DFT results

RPBE//rev-vdW-DF2 run on CH₃* → CH₂* + H* on CH₃-precovered Mo(110) (5.3 CH₃/nm²), 1.12 nm² cell (remark: the layer rearranges into a higher form than its reference, and a lower one may exist) finished: reverse activation barrier from the separately adsorbed products = 0.99 eV